Computed values

We ran r2SCAN on an In atom (bonded to 5 O; to 6 O without the defect; 2.85 Å from the defect) at an O vacancy with one H 2.6 Å away (charge -1; as H on metal; the missing O was bonded to 3 In and 1 Zn; the metals nearest to the vacant site are Ga at 1.7 Å, In at 1.7 Å, In at 2.5 Å, In at 2.9 Å and Zn at 3.2 Å) in amorphous In-Ga-Zn oxide (In:Ga:Zn = 4:1:1) (remark: not checked against measurements; a learned potential made the glass; metals trap two of the electrons, and in HSE06 such forms are almost never as stable as charge +1; without the cell's charged background, about 0.2 eV higher per unit of positive charge; with the core hole its sign may differ) and found that its initial-state In 1s core-level binding energy shift relative to the In average in the defect-free film is 0.36 eV and its initial-state In 1s core-level shift (CLS) from the same atom's binding energy in the pristine structure is 0.19 eV. We ran r2SCAN on an In atom (bonded to 6 O; 2.83 Å from the defect) at interstitial H (charge -1; as a hydroxyl; nearest metals In at 2.6 Å, In at 2.7 Å, In at 2.8 Å, In at 2.8 Å and In at 2.9 Å) in In2O3 in the amorphous state (remark: not checked against measurements; a learned potential made the glass; metals trap two of the electrons, and in HSE06 such forms are almost never as stable as charge +1; includes a lasting rearrangement of the glass; without the cell's charged background, about 0.2 eV higher per unit of positive charge; with the core hole its sign may differ) and found that its initial-state In 1s core-level binding energy shift relative to the In average in the defect-free film is 0.28 eV and its initial-state In 1s core-level shift (CLS) from the same atom's binding energy in the pristine structure is 0.16 eV. When an In atom (bonded to 5 O and 1 H; to 6 O without the defect; 2.36 Å from the defect) at an O vacancy holding two H (charge +2; as one H on metal and a hydroxyl; the missing O was bonded to 3 In and 1 Zn; nearest metals In at 2.0 Å, Zn at 2.3 Å, In at 2.4 Å, In at 2.8 Å and Zn at 2.8 Å) in amorphous InGaZnO_x (In/Ga/Zn molar ratio 2/1/3) is calculated with r2SCAN (remark: not checked against measurements; a learned potential made the glass; without the cell's charged background, about 0.2 eV higher per unit of positive charge; with the core hole its sign may differ), the initial-state In 1s core-level binding energy shift relative to the In average in the defect-free film is -0.16 eV and the initial-state In 1s core-level shift (CLS) from the same atom's binding energy in the pristine structure is 0.25 eV. We ran r2SCAN on an In atom (bonded to 5 O; 2.51 Å from the defect) at interstitial H (charge -1; as a hydroxyl; nearest metals In at 2.5 Å, In at 2.6 Å, In at 2.6 Å, In at 2.8 Å and In at 2.9 Å) in amorphous In-Zn-O with In:Zn = 5:1 (remark: not checked against measurements; a learned potential made the glass; it may ionize in a larger cell; metals trap two of the electrons, and in HSE06 such forms are almost never as stable as charge +1; without the cell's charged background, about 0.2 eV higher per unit of positive charge; with the core hole its sign may differ) and found that its initial-state In 1s core-level binding energy shift relative to the In average in the defect-free film is 0.18 eV and its initial-state In 1s core-level shift (CLS) from the same atom's binding energy in the pristine structure is -0.18 eV. We ran r2SCAN on an In atom (bonded to 6 O; 2.85 Å from the defect) at an O vacancy (charge +2; the missing O was bonded to 1 In and 2 Ga; nearest metals In at 2.3 Å, Ga at 2.3 Å, Ga at 2.4 Å, In at 2.9 Å and In at 3.4 Å) in amorphous InGaZnO_x (In/Ga/Zn molar ratio 3/2/1) (remark: not checked against measurements; a learned potential made the glass; includes a lasting rearrangement of the glass; without the cell's charged background, about 0.2 eV higher per unit of positive charge; with the core hole its sign may differ) and found that its initial-state In 1s core-level binding energy shift relative to the In average in the defect-free film is 0.10 eV and its initial-state In 1s core-level shift (CLS) from the same atom's binding energy in the pristine structure is -0.22 eV. We ran r2SCAN on an In atom (bonded to 6 O; 3.14 Å from the defect) at interstitial H (charge -1; as a hydroxyl; nearest metals Zn at 2.6 Å, In at 2.7 Å, In at 3.0 Å, In at 3.1 Å and In at 3.1 Å) in amorphous InGaZnO_x (In/Ga/Zn molar ratio 2/1/1) (remark: not checked against measurements; a learned potential made the glass; metals trap two of the electrons, and in HSE06 such forms are almost never as stable as charge +1; includes a lasting rearrangement of the glass; without the cell's charged background, about 0.2 eV higher per unit of positive charge; with the core hole its sign may differ) and found that its initial-state In 1s core-level binding energy shift relative to the In average in the defect-free film is -0.02 eV and its initial-state In 1s core-level shift (CLS) from the same atom's binding energy in the pristine structure is 0.23 eV. When an In atom (neighbours O at 2.14, 2.17, 2.19, 2.23, 2.30 and 2.34 Å; nearest metal In at 3.10 Å; 2.68 Å from the defect) at interstitial H (charge +1; as a hydroxyl; nearest metals In at 2.4 Å, In at 2.4 Å, In at 2.7 Å, Ga at 2.7 Å and Ga at 2.9 Å) in amorphous In-Ga oxide (In:Ga = 2:1) is calculated with r2SCAN (remark: not checked against measurements; a learned potential made the glass; without the cell's charged background, about 0.2 eV higher per unit of positive charge; with the core hole its sign may differ), the initial-state In 1s core-level binding energy shift relative to the In average in the defect-free film is 0.28 eV and the initial-state In 1s core-level shift (CLS) from the same atom's binding energy in the pristine structure is 0.21 eV. We ran r2SCAN on an In atom (bonded to 5 O; 3.63 Å from the defect) at an O vacancy holding two H (charge 0; as two H on metals; the missing O was bonded to 4 Zn; nearest metals Zn at 1.7 Å, Zn at 2.0 Å, Zn at 2.5 Å, Zn at 3.1 Å and Zn at 3.4 Å) in amorphous In-Zn oxide (In:Zn = 1:3) (remark: not checked against measurements; a learned potential made the glass; includes a lasting rearrangement of the glass; with the core hole its sign may differ) and found that its initial-state In 1s core-level binding energy shift relative to the In average in the defect-free film is 0.17 eV and its initial-state In 1s core-level shift (CLS) from the same atom's binding energy in the pristine structure is -0.13 eV. We ran r2SCAN on an In atom (bonded to 6 O; 3.27 Å from the defect) at an O vacancy with one H 2.0 Å away (charge -1; as H on metal; the missing O was bonded to 1 In and 2 Ga; the metals nearest to the vacant site are In at 1.5 Å, Ga at 2.0 Å, Ga at 2.6 Å, Zn at 3.3 Å and Ga at 3.4 Å) in amorphous In-Ga-Zn oxide (In:Ga:Zn = 2:3:1) (remark: not checked against measurements; a learned potential made the glass; it may ionize in a larger cell; metals trap two of the electrons, and in HSE06 such forms are almost never as stable as charge +1; without the cell's charged background, about 0.2 eV higher per unit of positive charge; with the core hole its sign may differ) and found that its initial-state In 1s core-level binding energy shift relative to the In average in the defect-free film is 0.03 eV and its initial-state In 1s core-level shift (CLS) from the same atom's binding energy in the pristine structure is 0.07 eV. When an In atom (bonded to 5 O; 3.97 Å from the defect) at an O vacancy with one H 3.0 Å away (charge -1; as H on metal; the missing O was bonded to 1 In and 2 Zn; the metals nearest to the vacant site are In at 1.5 Å, Zn at 1.7 Å, Zn at 2.6 Å, Ga at 3.1 Å and Zn at 3.1 Å) in amorphous InGaZnO_x (In/Ga/Zn molar ratio 1/1/4) is calculated with r2SCAN (remark: not checked against measurements; a learned potential made the glass; metals trap two of the electrons, and in HSE06 such forms are almost never as stable as charge +1; without the cell's charged background, about 0.2 eV higher per unit of positive charge; with the core hole its sign may differ), the initial-state In 1s core-level binding energy shift relative to the In average in the defect-free film is 0.11 eV and the initial-state In 1s core-level shift (CLS) from the same atom's binding energy in the pristine structure is -0.03 eV. When an In atom (bonded to 4 O and 1 H; to 5 O without the defect; 1.84 Å from the defect) at an O vacancy holding two H (charge 0; as two H on metals; the missing O was bonded to 2 In and 1 Zn; nearest metals Zn at 1.8 Å, In at 1.9 Å, In at 2.4 Å, In at 3.1 Å and Zn at 3.6 Å) in amorphous In-Zn-O with In:Zn = 1:2 is calculated with r2SCAN (remark: not checked against measurements; a learned potential made the glass; with the core hole its sign may differ), the initial-state In 1s core-level binding energy shift relative to the In average in the defect-free film is 0.13 eV and the initial-state In 1s core-level shift (CLS) from the same atom's binding energy in the pristine structure is 0.12 eV.